Calculated properties

We ran r2SCAN+rVV10 and r2SCAN on Ba2 Bi2 Sr1 in No. 36 and found that its frequency of the most intense Raman mode is 65 cm-1, its area percentage of the strongest Raman peak is 21, its scattering efficiency of the strongest Raman line is 1200 ×10⁻⁹ per cm per sr, its Raman scattering efficiency dS/dΩ summed over all modes is 5900 ×10⁻⁹ per cm per sr and its directionally averaged high-frequency permittivity is 8.63. When sulvanite Cu3NbTe4 in P-43m is calculated with r2SCAN+rVV10 and r2SCAN, the frequency of the most intense Raman mode is 178 cm-1, the area percentage of the strongest Raman peak is 62, the scattering efficiency of the strongest Raman line is 13000 ×10⁻⁹ per cm per sr, the Raman scattering efficiency dS/dΩ summed over all modes is 21000 ×10⁻⁹ per cm per sr and the directionally averaged high-frequency permittivity is 9.40.